RuAg2Zn5 in C2/m, Cu substituting for Zn (next to 4 Ru and 8 Zn), 1 in 20 / r²SCAN / density of states within about 0.4 eV of the Fermi level: 0.322 states/eV per atom
HfCoNi$_{4}$ in F$\bar{4}$3m, cubic / r²SCAN / density of states within about 0.4 eV of the Fermi level: 0.790 states/eV per atom / spin polarisation near the Fermi level: -38.09 % / largest spin moment on one atom: 1.811 μB
Ag$_{4}$Al in C2/m, monoclinic / mBEEF / density of states within about 0.4 eV of the Fermi level: 0.267 states/eV per atom
ordered Hf$_{0.75}$Ti$_{0.25}$Br$_{2.5}$I$_{0.5}$ in Cm, monoclinic / r²SCAN+D3(BJ) (remark: doubtful: the run may have ended in a false, metastable or unconverged electronic or spin state) / density of states within about 0.4 eV of the Fermi level: 0.254 states/eV per atom / spin polarisation near the Fermi level: 68.29 %
RuNiCu4Al6 in P4mm / r²SCAN+SOC / density of states within about 0.4 eV of the Fermi level: 0.235 states/eV per atom
L12 PtCu$_{3}$, niobium incorporated on the platinum sublattice, substituted fraction x = 1/8 / SCAN+rVV10 (remark: doubtful: the average over energy may be far from the value at the Fermi level itself, and can even change the other way) / density of states within about 0.4 eV of the Fermi level: 0.445 states/eV per atom
TiNi$_{2}$Ga in P4/mmm, tetragonal / HSE / density of states within about 0.4 eV of the Fermi level: 0.479 states/eV per atom
NbV$_{2}$C in Cmcm, orthorhombic / r²SCAN-L / density of states within about 0.4 eV of the Fermi level: 0.520 states/eV per atom
K$_{4}$Au$_{7}$Ge$_{2}$ in R$\bar{3}$m, rhombohedral, silicon incorporated on the germanium sublattice, substituted fraction x = 1/4 / GGA-PBEsol / density of states within about 0.4 eV of the Fermi level: 0.238 states/eV per atom
gamma-Ti3O5 in C2/c, Ge substituting for O (site 1 of 3), 1 in 20 / optB88-vdW (remark: doubtful: the average over energy may be far from the value at the Fermi level itself, and can even change the other way) / density of states within about 0.4 eV of the Fermi level: 0.650 states/eV per atom
TaW2MoS8 in Cm, neutral S vacancy (site 4 of 8), 24-atom cell / mBEEF / density of states within about 0.4 eV of the Fermi level: 0.186 states/eV per atom
TaMo2SnS8 in P-6m2 / r²SCAN+rVV10 / density of states within about 0.4 eV of the Fermi level: 0.208 states/eV per atom
CaAuZn$_{2}$Ge in I4mm, tetragonal / optB86b-vdW / density of states within about 0.4 eV of the Fermi level: 0.334 states/eV per atom
MgRuNiGa in F-43m, neutral Mg-on-Ga antisite, 32-atom cell / LDA / density of states within about 0.4 eV of the Fermi level: 0.526 states/eV per atom
SrAg2GaSn in Imm2, neutral Sr vacancy, 25-atom cell / GGA-PBEsol / density of states within about 0.4 eV of the Fermi level: 0.422 states/eV per atom
ordered PtPd$_{3}$As$_{0.5}$P$_{0.5}$ in Cm, monoclinic / N12 / density of states within about 0.4 eV of the Fermi level: 0.484 states/eV per atom / energy of mixing from PtPd3P and PtPd3As in the C2/m structure: 3.487 meV/atom
YGa$_{2}$Sb in P4/mmm, tetragonal / r²SCAN-L / density of states within about 0.4 eV of the Fermi level: 0.367 states/eV per atom
ScPdNiGa in F$\bar{4}$3m, cubic / r²SCAN+SOC / density of states within about 0.4 eV of the Fermi level: 0.565 states/eV per atom
PdAu$_{4}$Al in Amm2, orthorhombic, platinum incorporated on the palladium sublattice, substituted fraction x = 1/6 / HSE12s / density of states within about 0.4 eV of the Fermi level: 0.278 states/eV per atom
Sc$_{3}$Ru$_{2}$Pt in P$\bar{3}$m1, trigonal, aluminum incorporated on the platinum sublattice, substituted fraction x = 1/6 / r²SCAN+SOC / density of states within about 0.4 eV of the Fermi level: 0.380 states/eV per atom
Ge$_{10}$Si$_{5}$C in P1, triclinic / rev-vdW-DF2 / density of states within about 0.4 eV of the Fermi level: 0.059 states/eV per atom
PtNi$_{6}$AgAl$_{8}$ in Cmmm, orthorhombic, neutral nickel vacancy (site 1 of 3), 32 atoms/cell / GGA-PBEsol / density of states within about 0.4 eV of the Fermi level: 0.382 states/eV per atom
MnFeIrAl in R3m, rhombohedral / GGA-PBEsol (remark: doubtful) / density of states within about 0.4 eV of the Fermi level: 0.688 states/eV per atom / largest spin moment on one atom: 2.796 μB
Sc5CCl8 in C2/m, S substituting for Cl (site 2 of 4), 1 in 16 / r²SCAN / density of states within about 0.4 eV of the Fermi level: 0.344 states/eV per atom
IrAl$_{6}$Si$_{2}$ in P31m, trigonal / LDA (remark: doubtful) / density of states within about 0.4 eV of the Fermi level: 0.272 states/eV per atom
Sc$_{4}$PtAu$_{3}$ in Pmmm, orthorhombic / BEEF-vdW / density of states within about 0.4 eV of the Fermi level: 0.837 states/eV per atom
NiAgIn$_{4}$ in P4/mmm, tetragonal, neutral indium-on-nickel antisite defect, 24 atoms/cell / r²SCAN / density of states within about 0.4 eV of the Fermi level: 0.340 states/eV per atom
LaRu2Ga3 in P6/mmm, Si substituting for Ga, 1 in 18 / GGA-PBEsol / density of states within about 0.4 eV of the Fermi level: 0.789 states/eV per atom
Rh$_{6}$Al$_{2}$B in Fm$\bar{3}$m, cubic, cadmium incorporated on the aluminum sublattice, substituted fraction x = 1/8 / GGA-PBEsol / density of states within about 0.4 eV of the Fermi level: 0.760 states/eV per atom
Pd$_{3}$Sb$_{2}$S$_{2}$ in I2$_{1}$3, cubic, neutral palladium-on-antimony antisite defect, 28 atoms/cell / r²SCAN (remark: doubtful: the cells may differ in a second way, such as a distortion that only some of them made, so their differences needn't come from the stated change) / density of states within about 0.4 eV of the Fermi level: 0.321 states/eV per atom
GeSiC in P1, triclinic, arsenic incorporated on the germanium sublattice (site 3 of 4), substituted fraction x = 1/8 / GFN1-xTB (tight binding) / density of states within about 0.4 eV of the Fermi level: 0.212 states/eV per atom
Pd3In in Pm-3m, Mn substituting for In, 1 in 8 / GGA-PBEsol / density of states within about 0.4 eV of the Fermi level: 0.779 states/eV per atom / spin polarisation near the Fermi level: 5.38 % / net spin moment of the cell: 3.721 μB / largest spin moment on one atom: 3.850 μB